First-principles data

[r2SCAN with HSE06's shift] Ge39Ag21Te40 glass (remark: a learned potential made the glass): real part of the refractive index at 1550 nm = 4.875
[r2SCAN with HSE06's shift] Sb46S54 glass (remark: a learned potential made the glass): real part of the refractive index at 1550 nm = 3.019
[r2SCAN with HSE06's shift] As24Ge5Sb5Se66 glass (remark: a learned potential made the glass): real part of the refractive index at 1550 nm = 2.771
[r2SCAN with HSE06's shift] Sb60Te10Se30 glass (remark: a learned potential made the glass): real part of the refractive index at 1550 nm = 5.040
[r2SCAN with HSE06's shift] Ge38Sn5Se57 glass (remark: a learned potential made the glass): real part of the refractive index at 1550 nm = 3.039
[r2SCAN with HSE06's shift] As10Ge9In8Te73 glass (remark: a learned potential made the glass): real part of the refractive index at 1550 nm = 4.212
[r2SCAN with HSE06's shift] Ge32Se39Te29 glass (remark: a learned potential made the glass): real part of the refractive index at 1550 nm = 3.130
[r2SCAN with HSE06's shift] Sb25Ga11Te64 glass (remark: a learned potential made the glass): real part of the refractive index at 1550 nm = 4.516
[r2SCAN with HSE06's shift] Ge16In13Te71 glass (remark: a learned potential made the glass): real part of the refractive index at 1550 nm = 4.452
[r2SCAN with HSE06's shift] Ge13Se69Te18 glass (remark: a learned potential made the glass): real part of the refractive index at 1550 nm = 2.957
[r2SCAN with HSE06's shift] amorphous Si14Te86 (remark: a learned potential made the glass): real part of the refractive index at 1550 nm = 4.191
[r2SCAN with HSE06's shift] Ge32Sb27Te41 glass (remark: a learned potential made the glass): real part of the refractive index at 1550 nm = 5.070
[r2SCAN with HSE06's shift] Si30Ge15Te39Se16 glass (remark: a learned potential made the glass): real part of the refractive index at 1550 nm = 3.076
[r2SCAN with HSE06's shift] As6Se74S20 glass (remark: a learned potential made the glass): real part of the refractive index at 1550 nm = 2.517
[r2SCAN with HSE06's shift] amorphous Ge18Si12Te70 (remark: a learned potential made the glass): real part of the refractive index at 1550 nm = 3.870
[r2SCAN with HSE06's shift] Si37Ge23Te40 glass (remark: a learned potential made the glass): real part of the refractive index at 1550 nm = 3.935